First-principles data

crystal	system	functional	remark	calculated electronic band gap [eV]
Yb2Si2O7	(110)-oriented film, about 11 Å thick, with Se for the outermost O	r²SCAN	4f levels left out	3.87